DFT results

[DFT-r2SCAN] MnFeNi4Ga2 (space group P4/mmm, No. 123): density ρ = 8.52 g/cm^3, formation energy with respect to competing phases = 16 meV atom⁻¹, atomization energy per atom = 4.33 eV atom⁻¹, N(EF) = 0.67 per eV per atom
[DFT-PBE] KV2O4 (space group C2/m, No. 12): density ρ = 3.61 g/cm^3, formation energy with respect to competing phases = 57 meV atom⁻¹, atomization energy per atom = 5.67 eV atom⁻¹, N(EF) = 0.61 per eV per atom
[DFT-r2SCAN] Cs2Zn3N2S (space group Cm, No. 8): density ρ = 4.49 g/cm^3, atomization energy per atom = 2.65 eV atom⁻¹
[r²SCAN+rVV10] ZnMnS2 (space group Pna21, No. 33): density ρ = 3.78 g/cm^3, formation energy with respect to competing phases = 12 meV atom⁻¹, atomization energy per atom = 3.85 eV atom⁻¹
[r²SCAN+rVV10] Cs2SO4 (space group P63mc, No. 186): density ρ = 4.28 g/cm^3, formation energy with respect to competing phases = 36 meV atom⁻¹, atomization energy per atom = 4.36 eV atom⁻¹; vs experiment: Cs2SO4 (Pnma): density = 4.243 g/cm³ (298 K)
[DFT-r2SCAN] Sc3NiCuSi (space group C2, No. 5): density ρ = 4.51 g/cm^3, formation energy with respect to competing phases = 67 meV atom⁻¹, atomization energy per atom = 4.73 eV atom⁻¹, N(EF) = 0.75 per eV per atom
[DFT-r2SCAN] Zr2Mo3Al (space group P63/mmc, No. 194): density ρ = 7.69 g/cm^3, formation energy with respect to competing phases = -10 meV atom⁻¹, atomization energy per atom = 5.58 eV atom⁻¹, N(EF) = 0.79 per eV per atom
[optB86b-vdW] P (space group Pm-3m, No. 221): density ρ = 3.51 g/cm^3, formation energy with respect to competing phases = 71 meV atom⁻¹, N(EF) = 0.32 per eV per atom; vs experiment: P (molecular P4): density = 1.82 g/cm³
[r²SCAN+U] La2MgNiO6 (space group R-3, No. 148): density ρ = 6.65 g/cm^3, formation energy with respect to competing phases = -9 meV atom⁻¹
[DFT-PBE] LaPdCd2 (space group Cmcm, No. 63): density ρ = 8.21 g/cm^3, formation energy with respect to competing phases = -54 meV atom⁻¹, atomization energy per atom = 2.95 eV atom⁻¹, N(EF) = 0.47 per eV per atom
[r²SCAN+rVV10] UTiSi (space group P4/nmm, No. 129): density ρ = 8.69 g/cm^3, atomization energy per atom = 5.61 eV atom⁻¹, N(EF) = 1.47 per eV per atom
[DFT-r2SCAN] ZnNiO2 (space group P4/mmm, No. 123): density ρ = 6.92 g/cm^3, formation energy with respect to competing phases = 56 meV atom⁻¹, atomization energy per atom = 4.30 eV atom⁻¹
[r²SCAN+U] KFeMoO5 (space group Ima2, No. 46): density ρ = 3.43 g/cm^3, formation energy with respect to competing phases = 135 meV atom⁻¹
[DFT-r2SCAN] YP5 (space group P21/m): density ρ = 3.30 g/cm^3, atomization energy per atom = 4.16 eV atom⁻¹
[DFT-r2SCAN] NiPd2Be2 (space group I4/mmm, No. 139): density ρ = 8.80 g/cm^3, atomization energy per atom = 4.55 eV atom⁻¹, N(EF) = 0.32 per eV per atom
[DFT-r2SCAN] YSAG (Y3Sc2Al3O12): density ρ = 4.46 g/cm^3, formation energy with respect to competing phases = -14 meV atom⁻¹, atomization energy per atom = 6.97 eV atom⁻¹